First-principles data

We ran SevenNet-0 (machine-learned potential) on monoclinic NbLaCa₂O₆ (space group #12) and found that its V/N is 14.7 A^3/atom.

We ran DFT (LDA) on monoclinic ZrHfN₂ (space group #12) and found that its ΔEf is -2.43 eV per atom.

When orthorhombic Ni₅Ta₃ (space group #65) is calculated with LDA (VWN), the mean density of states in a window of roughly ±0.2 eV centred on EF is 0.616 states/eV per atom.

When RuVMo2N2 (space group Amm2) is calculated with hybrid DFT (HSE06), the mean density of states in a window of roughly ±0.2 eV centred on EF is 0.520 states/eV per atom.

We ran PBEsol+DMFT on orthorhombic Co₂Se (space group #63) (on the lattice of Co2Te) and found that its calculated band gap is 0.00 eV.

When Ba6SnO8 (space group Fm-3m) is calculated with DFT (PBEsol), the ΔEf is -2.50 eV per atom.

We ran hybrid DFT (HSE06) on tetragonal In₄PdSc₅ (space group #123) and found that its calculated band gap is 0.00 eV.

We ran DFT (LDA) on V3WCo4Ge4 (space group Pm) (remark: doubtful: it includes the strain energy of another functional's geometry) and found that its ΔEf is -0.28 eV per atom.

When monoclinic SiSSe (space group #14) (+1% uniaxial strain along [001]) is calculated with rMS-RPBEl (remark: doubtful), the direction-averaged hole mass mh (harmonic mean) is 2.252 m_0.

We ran hybrid DFT (HSE06) on KTP-type TiRbPO₅ (remark: doubtful) and found that its average electron effective mass is 2.07 m_0.

We ran G0W0+BSE on Rb3AlF6 (space group I4/mmm) (on the lattice of Cs3AlF6) and found that its ground-state direct-exciton binding energy is 1.525 eV and its index of refraction at 589 nm (excitons included) is 1.370.

When tetragonal Co₃Mo (space group #139) (on the lattice of CrCo3) is calculated with DFT (PBEsol), the ⟨dNN⟩ is 2.436 Å and the average of the 12 shortest interatomic distances from the Mo site is 2.436 Å.